DFT results

crystal	space group	case	method	remark	ionization energy [eV]
barium tin telluride BaSn5Te6	C2/m	(010) slab, 20.4-Å-thick slab	PBEsol	-	4.8
lutetium copper oxide LuCuO3	Pnma	(100) slab, 12.2-Å-thick slab	HSE12s+SOC	-	7.2
(010)-oriented K2S2O5 surface	P2_1/m	9.2-Å-thick slab	r2SCAN	-	5.9
silver palladium cobalt fluoride Ag2PdCoF6	P-1	(110) slab, 9.6-Å-thick slab	HSEsol	-	6.2
strontium cadmium oxide Sr2CdO3	P-3m1	(10-10) slab, 6.1-Å-thick slab	r²SCAN+rVV10	doubtful: the cells may differ in a second way, such as a distortion that only some of them made, so their differences needn't come from the stated change	4.5
scandium aluminum nitride Sc5AlN6	Cmmm	(010) slab, 13.2-Å-thick slab	vdW-DF3-opt2	-	3.6
cobalt rhodium fluoride CoRhF6	R-3	(11-20) slab, 9.9-Å-thick slab	HISS	doubtful: this k-mesh is coarse for a metal	10.0
(001)-oriented Li4SeO5 surface	C2/c	15.5-Å-thick slab	PBEsol	-	5.5
(100)-oriented Pb7S5Se2 surface	P-1	8.2-Å-thick slab	SG4	-	4.6
(100)-oriented K3OBr surface	P4/mbm	18.2-Å-thick slab	mBEEF	-	1.8
zirconium tin oxide ZrSnO4	C2/c	(110) slab, 9.2-Å-thick slab	HISS	-	7.7
(100)-oriented Hg3STe2 surface	Imm2	8.9-Å-thick slab	LDA	-	5.2
potassium barium cadmium telluride K2BaCd2Te4	C2/m	(010) slab, 9.2-Å-thick slab	HISS	-	4.4
CaGeSeO6	P312	(11-20) surface, 7.3 Å film	MS0	-	7.3
thallium mercury chloride TlHgCl3	Pnma	(010) slab, 4.3-Å-thick slab	HISS	-	8.1
mercury zinc telluride Hg3Zn2Te5	C2	(100) slab, 5.0-Å-thick slab	r2SCAN	-	5.2
cadmium oxide CdO	-	slab cut parallel to the (10-10) plane, ~13 Å thick	HSEsol	-	6.5
cadmium gallium tin oxide CdGa2SnO6	C2/c	(001) slab, 8.3-Å-thick slab	r2SCAN	-	6.4
(010)-oriented Mg6SSe5 surface	C2/m	17.2-Å-thick slab	SCAN	-	5.2
LaFI2	-	Y substituting for La in a sheet, 1 in 9	optB88-vdW	-	6.4
Ge4SSe2Te	-	2D form	PBEsol	-	4.3
(010)-oriented MgCdSSe surface	Pmc2_1	7.2-Å-thick slab	r²SCAN+D4	-	6.4
In3AlN3P	P3m1	(11-20) surface, 8.9 Å film	vdW-DF2	-	4.9
InSbSTe2	Pm	2D form, 1 monolayer	r²SCAN+D3(BJ)-ATM+SOC	doubtful	5.5
Ba4SSe3	R-3m	(11-20) surface, 9.2 Å film	r2SCAN	-	4.1
Cs2SiH6	P-3m1	(11-20) surface, 11.5 Å film	EV93	-	3.6
cesium bromide CsBr2	I4/mmm	(100) slab, 12.2-Å-thick slab	PBEsol	-	5.1
Ga2TeSe	P6_3mc	2D form, 1 monolayer	r²SCAN+D3(BJ)	doubtful	5.7
zinc tantalum oxide ZnTa2O6	Imm2	(100) slab, 5.6-Å-thick slab	PBEsol	-	6.8
beryllium zinc telluride BeZnTe2	-	slab cut parallel to the (010) plane, thickness ≈ 8 Å, indexed as {11-20} in the underlying hexagonal cell	rev-vdW-DF2	-	5.6
cesium lanthanum silver iodide Cs2LaAgI6	P-3m1	(10-10) slab, 14.5-Å-thick slab	PBEsol	-	5.1
barium indium phosphide BaInP	Pnma	(100) slab, 3.8-Å-thick slab	r²SCAN+SOC	-	3.2